When La₂Ir₄SnSi₃ (P4̄m2) is calculated with DFT (r2SCAN), the interband ε2 (0.5 eV) is 28, the interband ε2 (0.75 eV) is 23, the interband ε2 (1 eV) is 41, the interband ε2 (1.25 eV) is 29, the interband ε2 (1.5 eV) is 24 and the interband ε2 (2 eV) is 15. We ran DFT (r2SCAN) on ScPd2Al4 (Pnma) and found that its interband ε2 (3 eV) is 14 and its interband ε2 (5 eV) is 7.3. When Sr2Ga2Al (C2/m) is calculated with DFT (r2SCAN), the interband ε2 (0.5 eV) is 28, the interband ε2 (0.75 eV) is 20, the interband ε2 (1 eV) is 20, the interband ε2 (1.25 eV) is 21, the interband ε2 (1.5 eV) is 22 and the interband ε2 (2 eV) is 20. When Ti₂Ir₃Zn₂ (C2/m) is calculated with DFT (r2SCAN), the interband ε2 (3 eV) is 25 and the interband ε2 (5 eV) is 12. We ran DFT (r2SCAN) on Sc6Mg2C (Fm-3m) and found that its interband ε2 (0.5 eV) is 49, its interband ε2 (0.75 eV) is 35, its interband ε2 (1 eV) is 41, its interband ε2 (1.25 eV) is 29, its interband ε2 (1.5 eV) is 19 and its interband ε2 (2 eV) is 12. We ran DFT (r2SCAN) on La₂MgSnN (P4/mmm) and found that its interband ε2 (0.5 eV) is 24, its interband ε2 (0.75 eV) is 11, its interband ε2 (1 eV) is 7.6, its interband ε2 (1.25 eV) is 7.2, its interband ε2 (1.5 eV) is 12 and its interband ε2 (2 eV) is 14. When MgZr₂N₃ (Pnma) is calculated with DFT (r2SCAN), the interband ε2 (3 eV) is 3.5 and the interband ε2 (5 eV) is 6.2. When Mg₅ZrAg₆ (Immm) is calculated with DFT (r2SCAN), the interband ε2 (3 eV) is 6.4 and the interband ε2 (5 eV) is 4.0. When Pt₃Sn₄ (C2/m) is calculated with DFT (r2SCAN), the interband ε2 (3 eV) is 16 and the interband ε2 (5 eV) is 8.9. When CaYPd₄Sn₂ (P6̄m2) is calculated with DFT (r2SCAN), the interband ε2 (3 eV) is 7.8 and the interband ε2 (5 eV) is 7.2. When CaRhGaGe₂ (I4̄m2) is calculated with DFT (r2SCAN), the interband ε2 (3 eV) is 13 and the interband ε2 (5 eV) is 9.3. We ran DFT (r2SCAN) on LiPaIr (P4/nmm) and found that its interband ε2 (0.5 eV) is 1.4, its interband ε2 (0.75 eV) is 19, its interband ε2 (1 eV) is 26, its interband ε2 (1.25 eV) is 22, its interband ε2 (1.5 eV) is 25 and its interband ε2 (2 eV) is 13. We ran DFT (r2SCAN) on CaYPdGa (Amm2) and found that its interband ε2 (3 eV) is 5.7 and its interband ε2 (5 eV) is 5.9. We ran DFT (r2SCAN) on Ba₃InGa₄ (C2/m) and found that its interband ε2 (3 eV) is 8.7 and its interband ε2 (5 eV) is 5.0. We ran DFT (r2SCAN) on SrPd₃P (Cm) and found that its interband ε2 (0.5 eV) is 45, its interband ε2 (0.75 eV) is 28, its interband ε2 (1 eV) is 16, its interband ε2 (1.25 eV) is 18, its interband ε2 (1.5 eV) is 15 and its interband ε2 (2 eV) is 16. We ran DFT (r2SCAN) on FeCu5Ga2 (P4/mmm) and found that its interband ε2 (0.5 eV) is 30, its interband ε2 (0.75 eV) is 26, its interband ε2 (1 eV) is 24, its interband ε2 (1.25 eV) is 28, its interband ε2 (1.5 eV) is 26 and its interband ε2 (2 eV) is 16. We ran DFT (r2SCAN) on Ba2Ga3Al4Ge (P-4m2) and found that its interband ε2 (3 eV) is 18 and its interband ε2 (5 eV) is 5.4. We ran DFT (r2SCAN) on CaYAuZn (P4mm) and found that its interband ε2 (3 eV) is 8.2 and its interband ε2 (5 eV) is 5.0. When Ba3CrN3 (P63/m) is calculated with DFT (r2SCAN), the interband ε2 (3 eV) is 2.6 and the interband ε2 (5 eV) is 8.0. When Sr₂Pd₃ZnAl₄ (P4̄m2) is calculated with DFT (r2SCAN), the interband ε2 (3 eV) is 4.3 and the interband ε2 (5 eV) is 5.1. We ran DFT (r2SCAN) on Ba₂Au₃P (Pmm2) and found that its interband ε2 (3 eV) is 9.3 and its interband ε2 (5 eV) is 6.2. When Ag4SbSe (P4/mmm) is calculated with DFT (r2SCAN), the interband ε2 (0.5 eV) is 6.5, the interband ε2 (0.75 eV) is 7.9, the interband ε2 (1 eV) is 11, the interband ε2 (1.25 eV) is 13, the interband ε2 (1.5 eV) is 15 and the interband ε2 (2 eV) is 12. When Pd₂Cu₅Au (I4/mmm) is calculated with DFT (r2SCAN), the interband ε2 (3 eV) is 9.2 and the interband ε2 (5 eV) is 4.8. When Rb₄Ag₃Cl₁₀ (I4/mmm) is calculated with r²SCAN+rVV10, the interband ε2 (0.5 eV) is 25, the interband ε2 (0.75 eV) is 17, the interband ε2 (1 eV) is 2.7, the interband ε2 (1.25 eV) is 2.7, the interband ε2 (1.5 eV) is 1.2 and the interband ε2 (2 eV) is 0.88.